First-principles data

Within r2SCAN, an O atom (bonded to 3 In and 1 Zn; 2.71 Å from the defect) at an O vacancy holding one H (charge -1; as H on metal; the missing O was bonded to 2 In and 2 Zn; nearest metals In at 1.5 Å, In at 2.1 Å, Zn at 2.5 Å, Zn at 2.6 Å and Ga at 3.9 Å) in reduced-density amorphous InGaZnO₄ (ρ = 5.24 g cm⁻³) (remark: such values missed their lab check; a learned potential made the glass; metals trap two of the electrons, and in HSE06 such forms are almost never as stable as charge +1) is found to have a ¹⁷O quadrupolar coupling constant C_Q of -2.45 MHz and an EFG asymmetry parameter η of 0.63. Within r2SCAN+rVV10//rev-vdW-DF2, CH₃CCH adsorbed on the (110) facet of Mo₅Si₃ with Si as the terminating layer (remark: the same calculation in rev-vdW-DF2 missed its lab check on binding energies) is found to have a ΔG of adsorption at 200 °C and a pressure of 10 Pa, harmonic adsorbate model of -1.49 eV, a ΔG of adsorption at 300 °C and a pressure of 10 Pa, harmonic adsorbate model of -1.21 eV and a ΔG of adsorption at 400 °C and a pressure of 10 Pa, harmonic adsorbate model of -0.94 eV. The reaction O-H* + HfCp(NMe2)3 → O-Hf(C5H5)(NMe2)2* + HNMe2 (first ligand exchange) on hydroxylated monoclinic ZrO2(001), with 7.5 bridging OH per nm² (1.07 nm² cell) was studied in HSE06-D3(BJ)//r2SCAN+rVV10 (remark: crowded by its periodic images), where its calculated HOMO–LUMO gap of the thin slab at the TS (including surface states) equals 3.26 eV. Within r2SCAN with HSE06 band edges, Clᵢ in rutile MgF₂ (P4₂/mnm, tetragonal) (remark: a lower state may be missing; the host's gap may be too narrow) is found to have a (+/−) transition level above the valence band of 3.27 eV and a (+/−) transition level below the conduction band of 6.20 eV.